BaPb2Te3 (P-3m1) by AM05 → conduction-band effective mass 0.18 m_e
AgH₂N (P4̄2₁m, no. 113) by r2SCAN+D3(BJ) → conduction-band effective mass 0.17 m_e
CsNaPdO₂ (C2/m, no. 12) by GGA-PBEsol → conduction-band effective mass 0.74 m_e
CsRbSb₂F₈ (C2, no. 5) by r²SCAN → conduction-band effective mass 1.33 m_e